Mn3GeN (Cmcm) by DFT-r2SCAN -> DOS(E_F) 0.35 per eV per atom
LaMgCuSi2 (I-4m2) by DFT-r2SCAN -> DOS(E_F) 0.28 per eV per atom